Within r²SCAN ΔSCF on r²SCAN+rVV10 geometries, a surface Pt atom (bonded to H and 9 Pt, and to Si of the adsorbate; 0.2 Å above the adsorbate-free surface's top heavy atom) beside reacted SiHMe3 (split into C3H9Si (on Pt) and H (on Pt)) on pristine Pt(111) (coverage = 0.94/nm2) (remark: its lab check passed, but had no case like this; other products may be lower) is found to have a Pt 4f7/2 core-level binding energy (CLBE, Fermi-level reference, aligned to one measured peak) of 71.56 eV, a Pt 4f7/2 binding energy shift relative to the substrate peak of 0.50 eV, an initial-state contribution to the substrate-referenced platinum 4f7/2 binding-energy shift of -0.06 eV and a Pt 4f7/2 final-state shift vs. the substrate line of 0.56 eV.